- bare Rh(111) surface, surface Rh atom (bonded to 9 Rh, and to Br of the adsorbate; 0.1 Å above the adsorbate-free surface's top heavy atom) beside intact adsorbed HBr, at a coverage of 1.01/nm²: PBEsol ΔSCF on r²SCAN+rVV10 geometries (remark: at best metastable, as a reacted form is lower) Rh 3d5/2 core-level binding energy relative to EF (calibrated against one experimental peak) 306.93 eV, Rh 3d5/2 BE shift from the substrate signal -0.29 eV